Simulation summary

ReSeTe, sheet
functional: PET-OMAD-S (machine-learned potential)
mean in-plane stiffness (2D Young's modulus): 59.59 N/m

KAlTi2O6 [Amm2], on the lattice of KAlZr2O6
functional: DFT (PBEsol)
m_e*: 2.06 m₀

PbS2O5 [P21/c], +3% biaxial strain in the (001) plane, other dimensions held
functional: DFT (PBE)
harmonic average of the effective mass of holes over crystal directions: 1.729 m₀

B3 ZrC
functional: DFT (PBE)
theoretical density: 5.197 g/cm^3
mean nearest-neighbour distance: 2.204 Å
lattice parameter a: 5.091 Å
closest interatomic contact involving zirconium: 2.204 Å
experiment: ZrC (fcc, Fm-3m): density 6.7 g/cm³